Simulation summary

DFT-r2SCAN run on CuAl (C2/m, monoclinic), ruthenium incorporated on the aluminum sublattice, the 2d Al site, cell with β = 125° (remark: not checked against measurements) finished: formation energy relative to that of Ru's most stable site (extreme Cu-rich limit, where a native defect costs no energy) = 1.38 eV, formation energy relative to that of Ru's most stable site (extreme Al-rich limit, where a native defect costs no energy) = 2.28 eV, formation energy relative to that of Ru's most stable site (chemical potentials midway between their two extremes) = 1.83 eV
DFT-r2SCAN run on Al3Nb (I4/mmm, tetragonal), ruthenium incorporated on the aluminum sublattice, the 2b Al site, D022 structure (remark: not checked against measurements) finished: formation energy relative to that of Ru's most stable site (extreme Al-rich limit, where a native defect costs no energy) = 4.24 eV, formation energy relative to that of Ru's most stable site (extreme Nb-rich limit, where a native defect costs no energy) = 0.54 eV, formation energy relative to that of Ru's most stable site (chemical potentials midway between their two extremes) = 2.05 eV
DFT-r2SCAN run on NiSi (Pnma, orthorhombic), ruthenium incorporated on the silicon sublattice (remark: not checked against measurements) finished: formation energy relative to that of Ru's most stable site (extreme Ni-rich limit, where a native defect costs no energy) = 1.38 eV, formation energy relative to that of Ru's most stable site (extreme Si-rich limit, where a native defect costs no energy) = 5.59 eV, formation energy relative to that of Ru's most stable site (chemical potentials midway between their two extremes) = 3.48 eV
DFT-PBEsol run on Al3Sc (Pm-3m, cubic), ruthenium incorporated on the aluminum sublattice (remark: not checked against measurements) finished: formation energy relative to that of Ru's most stable site (extreme Al-rich limit, where a native defect costs no energy) = 0.56 eV, formation energy relative to that of Ru's most stable site (extreme Sc-rich limit, where a native defect costs no energy) = 0.00 eV, formation energy relative to that of Ru's most stable site (chemical potentials midway between their two extremes) = 0.00 eV
DFT-PBEsol run on MoSi2 (I4/mmm, tetragonal), ruthenium incorporated on the molybdenum sublattice (remark: not checked against measurements) finished: formation energy relative to that of Ru's most stable site (extreme Mo-rich limit, where a native defect costs no energy) = 0.74 eV, formation energy relative to that of Ru's most stable site (extreme Si-rich limit, where a native defect costs no energy) = 0.00 eV, formation energy relative to that of Ru's most stable site (chemical potentials midway between their two extremes) = 0.00 eV
DFT-r2SCAN run on Al3Zr (I4/mmm), Ru on Al's site, the 4e Al site, D023 structure (remark: not checked against measurements) finished: formation energy relative to that of Ru's most stable site (extreme Al-rich limit, where a native defect costs no energy) = 2.08 eV, formation energy relative to that of Ru's most stable site (extreme Zr-rich limit, where a native defect costs no energy) = 0.36 eV, formation energy relative to that of Ru's most stable site (chemical potentials midway between their two extremes) = 0.36 eV